{"formula": "BaPd2Sb2", "case": "slab model of the (100) surface, about 7 Å thick, with Pt for the outermost Pd", "xc": "DFT-PBEsol", "mean distance to the nearest neighbour [Å]": 2.784, "height between the outermost atoms [Å]": 4.972, "distance from a replaced site to the nearest atom of the rest of the film [Å]": 2.584}